Compound & Space group & expt. & Theory & Result \\
\hline
W$_{16}$Sr$_7$SbO$_{48}$ & P1 & - & r2SCAN+U & density 7.14 g/cm³; energy above competing phases 100 meV/atom \\
rutile CrO2 & P42/mnm & density 4.8 g/cm³ (powder), cohesive energy 5.16 eV per atom & DFT-r2SCAN & density 4.94 g/cm³; cohesive energy 5.24 eV/atom; states at Fermi level 0.141 per eV per atom \\
GaCu$_3$ & P6$_3$/mmc & - & DFT-r2SCAN & density 8.92 g/cm³; energy above competing phases -4 meV/atom; cohesive energy 3.73 eV/atom; states at Fermi level 0.30 per eV per atom \\
CrTe5 & P2/m & - & DFT-r2SCAN & density 6.33 g/cm³; energy above competing phases 64 meV/atom; cohesive energy 2.60 eV/atom; states at Fermi level 0.25 per eV per atom \\
Bi$_4$Se$_3$S$_3$ & Pmc2$_1$ & - & r2SCAN+D4 & density 7.24 g/cm³; energy above competing phases 12 meV/atom \\
ScTi15S32 & R-3m & - & r2SCANh & density 3.12 g/cm³; energy above competing phases 37 meV/atom \\
AlZnSbTe & R3m & - & r2SCAN+rVV10 & density 4.94 g/cm³; energy above competing phases 9 meV/atom; cohesive energy 3.04 eV/atom \\
CdOs$_2$ZrSc$_2$ & P4/mmm & - & DFT-r2SCAN & density 10.01 g/cm³; energy above competing phases 6 meV/atom; cohesive energy 5.70 eV/atom; states at Fermi level 0.40 per eV per atom \\
CsCl-type RhMg & Pm$\bar{3}$m & - & DFT-r2SCAN & density 7.17 g/cm³; energy above competing phases -62 meV/atom; cohesive energy 4.04 eV/atom; states at Fermi level 0.45 per eV per atom \\
Cu2SiSe3 & Cc & density 5.237 g/cm³ (β, monoclinic, X-ray density) & r2SCAN+rVV10 & density 5.32 g/cm³; energy above competing phases 17 meV/atom; cohesive energy 3.88 eV/atom \\
Ag$_5$RhY$_6$ & Cmmm & - & DFT-r2SCAN & density 7.03 g/cm³; energy above competing phases 3 meV/atom; cohesive energy 4.12 eV/atom; states at Fermi level 0.63 per eV per atom \\
FeNb$_8$Ti$_7$C$_{16}$ & P$\bar{1}$ & - & DFT-r2SCAN & density 6.44 g/cm³; energy above competing phases 75 meV/atom; cohesive energy 7.29 eV/atom; states at Fermi level 0.29 per eV per atom \\
Fe2Co3Si & P-3m1 & - & DFT-r2SCAN & density 7.86 g/cm³; energy above competing phases 15 meV/atom; cohesive energy 5.02 eV/atom; states at Fermi level 0.22 per eV per atom \\
AlS & R3m & - & DFT-r2SCAN & density 2.16 g/cm³; energy above competing phases 18 meV/atom; cohesive energy 4.29 eV/atom \\
NiGeO3 & R-3 & - & r2SCAN+U & density 6.18 g/cm³; energy above competing phases 25 meV/atom \\
PtSi$_{64}$ & R$\bar{3}$m & - & r2SCANh & density 2.55 g/cm³; energy above competing phases 39 meV/atom \\